Simulation summary

When a (11-20)-oriented surface of CuScTe2 [P3m1, No. 156] (8.5 Å film) is calculated with HSE03, the ionisation energy is 5.3 eV.
When a (11-20)-oriented surface of ordered Mg0.5Zn0.5O [P3m1, No. 156] (9.9 Å film) is calculated with WC, the ionisation energy is 5.5 eV.
We ran revTPSS on a (001)-oriented surface of rutile SnO2 (8.0 Å film) and found that its ionisation energy is 6.3 eV. In the lab, SnO2 (P42/mnm) shows an ionisation energy of 7.9 eV (valence band maximum relative to vacuum).
We ran RPBE+D3 on a two-dimensional (2D) nanosheet of BiLiCl4 [C2/m, No. 12] (2 layers) and found that its ionisation energy is 7.4 eV.
We ran GGA-PBEsol on a (100)-oriented surface of Ga3PAs2 [Imm2, No. 44] (5.9 Å film) and found that its ionisation energy is 5.1 eV.
We ran revPBE+D3(BJ) on a (110) film of Ca2SrPBi (about 9 Å thick (on the ordered crystal's own axes), with Sb for the outermost Bi) and found that its ionisation energy is 3.5 eV.
When a (100)-oriented surface of CdBaSbF [P4/nmm, No. 129] (6.8 Å film) is calculated with r²SCAN, the ionisation energy is 3.3 eV.
We ran GGA-PBE on neutral antisite S on the W sublattice (SW) in a sheet of WS2 (36-atom cell) and found that its ionisation energy is 5.3 eV.
When a (110)-oriented surface of ZnBeO2 [I-42d, No. 122] (6.1 Å film) is calculated with HSE06@PBE, the ionisation energy is 7.7 eV.
We ran HSE06@PBE on the (110) surface of LaSO [Cmce] (5.4 Å film) and found that its ionisation energy is 4.6 eV.
We ran PBEsol+D3 on a (11-20)-oriented surface of ordered CdS0.5Se0.5 [P3m1, No. 156] (8.4 Å film) and found that its ionisation energy is 5.9 eV.
We ran PBE+D3(BJ) on a two-dimensional (2D) nanosheet of HfSSe [C2/m, No. 12] (3 layers) and found that its ionisation energy is 5.7 eV.
When the (11-20) surface of In2NP [P3m1] (3.8 Å film) is calculated with GGA-PBE, the ionisation energy is 5.2 eV.
We ran DFT-LDA on a two-dimensional (2D) nanosheet of GaIn3Te2Se2 [Cm, No. 8] (2 layers) (remark: doubtful) and found that its ionisation energy is 5.5 eV.
We ran GGA-PBE on a (11-20)-oriented surface of InZnScO4 [R3m, No. 160] (6.9 Å film) and found that its ionisation energy is 5.5 eV.
When a (11-20)-oriented surface of AsP [R3m, No. 160] (5.4 Å film) is calculated with GGA-PBEsol, the ionisation energy is 5.0 eV.
We ran GGA-PBEsol on the (010) surface of ZnWO4 [P2/c] (11.6 Å film) and found that its ionisation energy is 7.3 eV.
We ran TPSS on a (111)-oriented surface of diamond cubic Si (15.8 Å film, hydrogen-capped) and found that its ionisation energy is 4.8 eV.
We ran HSE06@PBE on the (11-20) surface of Sn2GeSeTe2 [P3m1] (8.7 Å film) and found that its ionisation energy is 4.9 eV.
We ran GGA-PBEsol on a (11-20)-oriented surface of hexagonal GaP (5.7 Å film) and found that its ionisation energy is 5.7 eV. Measurements on GaP (F-43m) find an ionisation energy of 6.01 eV.
When a (110)-oriented surface of CaC2-I [I4/mmm, No. 139] (16.2 Å film) is calculated with HSE06@PBE, the ionisation energy is 5.8 eV.
When a (100)-oriented surface of ordered In0.4Ga0.6P [Imm2, No. 44] (6.0 Å film) is calculated with PBE0@PBE, the ionisation energy is 6.1 eV.
We ran r²SCAN on a (110)-oriented surface of cristobalite-like GeSe2 [I-42d, No. 122] (8.2 Å film) and found that its ionisation energy is 6.3 eV.
We ran DFT-LDA on a thin (110)-oriented layer of SrTe (about 9 Å thick, with Ba for the outermost Sr) and found that its ionisation energy is 3.9 eV.